DFT results

gaseous SiMe3F, name: fluorotrimethylsilane by CCSD(T)//ωB97X-D3(BJ) (remark: not checked against measurements) -> ionization energy without geometry relaxation 11.03 eV, adiabatic IP 9.92 eV
gaseous TeMe, name: methyltellurium by ωB97M-V//ωB97X-D3(BJ) (remark: not checked against measurements) -> ionization energy without geometry relaxation 8.36 eV, adiabatic IP 8.37 eV, vertical electron affinity (VEA) 1.60 eV, EA_adiab 1.62 eV, vertical detachment energy (VDE) of the anion 1.65 eV
gaseous GeH3Cl, name: chlorogermane by CCSD(T)//ωB97X-D3(BJ) -> ionization energy without geometry relaxation 11.37 eV
gaseous SiCl(OH)3, name: chlorotrihydroxysilane by B2GP-PLYP-D3(BJ)//ωB97X-D3(BJ) (remark: not checked against measurements) -> ionization energy without geometry relaxation 11.82 eV, adiabatic IP 10.99 eV
gaseous Si2Br6, name: hexabromodisilane by ωB97M-V//ωB97X-D3(BJ) -> ionization energy without geometry relaxation 9.96 eV, adiabatic IP 9.38 eV
gaseous SnH2(OMe)2, name: dihydridodimethoxotin by ωB97M-V//ωB97X-D3(BJ) (remark: not checked against measurements) -> ionization energy without geometry relaxation 9.96 eV, adiabatic IP 9.12 eV, EA_adiab 0.39 eV, vertical detachment energy (VDE) of the anion 2.18 eV
gaseous Ta(NtBu)(NEtMe)3, name: (tert-butylimido)tris(ethylmethylamido)tantalum (TBTEMT) by r2SCAN-D4//ωB97X-D3(BJ) (remark: not checked against measurements) -> ionization energy without geometry relaxation 6.77 eV, adiabatic IP 6.56 eV
gaseous SeO2F2, name: difluorodioxoselenium by CCSD(T)//ωB97X-D3(BJ) (remark: not checked against measurements) -> ionization energy without geometry relaxation 13.25 eV, adiabatic IP 12.73 eV, vertical electron affinity (VEA) 0.68 eV, vertical detachment energy (VDE) of the anion 4.70 eV
gaseous P(SH), name: (sulfanyl)phosphorus by B2GP-PLYP-D3(BJ)//ωB97X-D3(BJ) (remark: not checked against measurements; a ground state's spin is unsure) -> ionization energy without geometry relaxation 8.37 eV, adiabatic IP 8.24 eV, vertical electron affinity (VEA) 1.17 eV, EA_adiab 1.26 eV
gaseous Ti(OiPr)4, name: tetraisopropoxotitanium (TTIP) by PBE0-D3(BJ)//ωB97X-D3(BJ) (remark: not checked against measurements) -> ionization energy without geometry relaxation 8.71 eV, adiabatic IP 8.29 eV, EA_adiab 0.39 eV, vertical detachment energy (VDE) of the anion 1.20 eV
gaseous InCl2(NMe3), name: dichloro(trimethylamine)indium by ωB97M-V//ωB97X-D3(BJ) (remark: not checked against measurements) -> ionization energy without geometry relaxation 7.74 eV, adiabatic IP 6.70 eV, vertical electron affinity (VEA) 1.75 eV, EA_adiab 2.62 eV, vertical detachment energy (VDE) of the anion 3.37 eV
gaseous i-C3F7CN, name: heptafluoroisobutyronitrile by PBE0-D3(BJ)//ωB97X-D3(BJ) -> ionization energy without geometry relaxation 12.96 eV